Ba6GeI4Si(010) slab (Fdd2, no. 43), slab thickness = 3.6 Å | DFT-PBE | surface energy γ 0.29 J m⁻²
Heusler Co2SnTi(110) slab, slab thickness = 6.5 Å | DFT (LDA) (remark: doubtful: it includes the strain energy of another functional's geometry) | surface energy γ 2.00 J m⁻²
La3LuO6 (P3m1), (11-20) surface, 3.9 Å film | MACE-MPA-0 (machine-learned potential) | surface energy γ 0.93 J m⁻²
Cu2PbS4Zn(100) slab (I-4, no. 82), slab thickness = 5.5 Å | revPBE+D3(BJ) (remark: doubtful: it includes the strain energy of another functional's geometry) | surface energy γ 0.76 J m⁻²
wurtzite AlP (P63mc), (11-20) surface, 3.9 Å film | MACE-MPA-0 (machine-learned potential) | surface energy γ 0.70 J m⁻²
MoRu(110) slab (Pm-3m, no. 221), slab thickness = 13.2 Å | PET-OMat-S (machine-learned potential) (remark: doubtful: the cells may differ in a second way, such as a distortion that only some of them made, so their differences needn't come from the stated change) | surface energy γ 1.16 J m⁻²
LaOs2Si2 (I4/mmm), (100) surface, 8.4 Å film | DFT-r2SCAN | surface energy γ 2.28 J m⁻²
InTl(10-10) slab (R-3m, no. 166), slab thickness = 7.0 Å | PET-MAD-S 1.6 (machine-learned potential) | surface energy γ 0.34 J m⁻²